Calculated properties

At the HISS level, Cu2 Ge1 O4 (space group Fddd) shows a frequency of the lowest Γ-point optical mode (negative values denote imaginary frequencies) of 122.0 cm⁻¹. At the revTPSS level, Co1 Pt4 (space group I4/m) shows a calculated band gap of 0.00 eV. According to AM05, Pd3 Sr2 (space group Immm) has a DOS near EF (about ±0.2 eV) of 0.353 states/eV per atom. At the optB86b-vdW level, Pt2 Se6 Ti1 (space group P-3m1) (P = 4 GPa) shows a DOS near EF (about ±0.2 eV) of 0.289 states/eV per atom. At the HSE level, Br1 Cs1 F6 (space group R-3m) (+2.25% (11-20) biaxial strain) shows a calculated band gap of 5.26 eV. At the r²SCAN+D3(BJ)-ATM level, Ba2 Cu1 F1 O2 (space group R-3m) shows an electron band mass of 1.13 m0. According to HSE, Ga1 Mg1 Ni2 (space group P4/mmm) (in the unit cell of MgPd2Ga) (remark: without LO-TO splitting) has a highest Γ-point phonon frequency of 257 cm⁻¹. According to MS-PBEl, Nb3 Te1 (space group Pm-3n) has a mean atomic volume of 18.1 Å³ per atom. According to GGA-PBEsol, Ca3 N3 P1 (space group P4/mmm) has a calculated band gap of 0.00 eV. At the LDA (VWN) level, Co1 Pt8 (space group I4/mmm) (P = 10 GPa) shows a total magnetic moment per atom of 0.42 μ_B/atom. According to GGA-PBEsol, In3BiTa4O16 (space group P1) (remark: doubtful: the cell and its end members may not have kept one structure) has a ΔH_mix relative to BiTaO4 (P-1) and InTaO4 (P-1) of 14.23 meV/atom. At the ωB97X level, B8 P5 Sb3 (space group Pm) shows a calculated smallest valence-to-conduction band gap at the same k-point of 5.532 eV.